First-principles data

## amorphous InGaZnO4, O atom (bonded to 1 In, 1 Ga and 1 Zn; 2.84 Å from the defect) at an O vacancy holding one H (charge -1; as H on metal; the missing O was bonded to 2 In, 1 Ga and 1 Zn; nearest metals In at 1.6 Å, In at 2.0 Å, Zn at 2.2 Å, Ga at 3.3 Å and Ga at 3.4 Å)
r²SCAN results
remark: not checked against measurements; a learned potential made the glass; metals trap two of the electrons, and in HSE06 such forms are almost never as stable as charge +1; without the cell's charged background, about 0.2 eV higher per unit of positive charge; with the core hole its sign may differ
initial-state O 1s binding-energy shift (relative to its element's mean in the defect-free film): 0.09 eV
initial-state O 1s binding-energy shift (relative to the same atom without the defect): 0.11 eV